Q: What does HSEsol give for Ag2SeBr6 in Fm-3m, no. 225?
A: The theoretical band gap is 2.10 eV.

Q: What does PBE+D3 give for Si5C3Ge2 in R3m, no. 160 (remark: doubtful: it includes the strain energy of another functional's geometry)?
A: The energy of formation is 0.27 eV per atom.

Task: estimate the LDA (VWN) result for C11b Cr2Al in I4/mmm (-1% uniaxial strain along [110]).
Answer: density of states within about 0.2 eV of the Fermi level 0.884 states/eV per atom and mean Fermi velocity 2.624 10⁵ m/s

Task: estimate the DFT (PBEsol) result for Sr2NbTiO6 in P4/mmm (+1.5% biaxial strain in the (001) plane).
Answer: volume 12.7 Å³ per atom

Task: estimate the DFT (PBE) result for CdZnO2 in P-4m2, no. 115 (+1.5% uniaxial deformation along [100]).
Answer: volume 14.5 Å³ per atom

Task: estimate the WC result for a two-dimensional structure of iron(II) chromate.
Answer: work function 7.13 eV

Task: estimate the DFT (PBE) result for Ge5Si3 in P3m1, no. 156.
Answer: lattice constant a 3.987 Å, lattice constant c 13.08 Å, density 4.127 g/cm³, mean distance to the nearest neighbour 2.423 Å, shortest distance from Si to its first shell of neighbours 2.358 Å and longest distance from Si to its first shell of neighbours 2.450 Å

Q: What does revTPSS give for cubic barium titanate?
A: The theoretical smallest direct gap is 1.940 eV.
In experiments on BaTiO3 (Pm-3m), the band gap is 3.41 eV (thermal gap from high-temperature equilibrium conductivity (above 600 C), conductivity minimum vs PO2).